Computed values

PET-OMAD-S+D3(BJ) (machine-learned potential) gives Li4ZnCd3P4 [P-43m] a Hill shear modulus of 43.09 GPa, a Young's modulus (Voigt–Reuss–Hill average) of 107.5 GPa, a highest zone-center phonon frequency of the computed cell of 376.1 cm-1, an alloy formation enthalpy from the F-43m parent compounds LiZnP and LiCdP of 5.521 meV atom⁻¹, a Hill-averaged Poisson ratio of 0.248 and a longitudinal sound velocity vl (polycrystalline) of 5.300 km s⁻¹.